Calculated properties

compound, space group, case, functional, result
GaAg3, #187, -, LDA, formation energy -0.04 eV per atom
V5MoN6, #189, -, HSE06, calculated band gap 0.00 eV
AlB3P4, #8, (010)-plane biaxial strain: +1.6%, r2SCAN, lattice constant a 11.40 Å; lattice constant b 3.330 Å; lattice constant c 6.015 Å; density 2.702 g/cm³; mean distance to the nearest neighbour 2.033 Å; shortest distance from P to its first shell of neighbours 1.960 Å
Ir5ZnAl4, #123, -, PBEsol, volume 13.3 Å³ per atom